First-principles data

compound	symmetry	case	theory	remark	N_unpaired (q = +4)	N_unpaired (q = +3)	N_unpaired (q = +2)	N_unpaired (q = +1)	μ_F in the PAW sphere at defect charge state q = +4 [μ_B]	μ_F in the PAW sphere at defect charge state q = +3 [μ_B]
B-Nb2O5	C2/c	interstitial F	r²SCAN	the spin is unsure; a lower state may be missing; the guest may have taken a host atom's site	1	2	1	0.0	0.01	0.00